Q: What does MACE-MPA-0 (machine-learned potential) give for LaTaN$_2$O in P3$_2$21, No. 154?
A: The elastic Debye temperature is 464.5 K.

Q: What does DFT (PBEsol) give for BaZnPbGa$_2$ in Imm2, No. 44?
A: The elastic Debye temperature is 206.1 K.

Task: estimate the MACE-MPA-0 (machine-learned potential) result for FePt$_6$Ni in P4/mmm, No. 123.
Answer: elastic Debye temperature 299.3 K

Task: estimate the DFT (r2SCAN) result for MgCdHg2Te4 in R3m.
Answer: elastic Debye temperature 152.7 K

Q: What does DFT (r2SCAN) give for NaZn2AlSe4 in I-42m?
A: The elastic Debye temperature is 239.2 K.

Task: estimate the DFT (r2SCAN) result for Ba$_5$P$_2$OSe in P4/mmm, No. 123.
Answer: elastic Debye temperature 231.0 K

Task: estimate the DFT-LDA result for PdCu$_2$Ag in P4/mmm, No. 123.
Answer: elastic Debye temperature 312.8 K

Task: estimate the DFT (r2SCAN) result for Pt$_3$NiGe$_4$ in Pm, No. 6.
Answer: elastic Debye temperature 304.5 K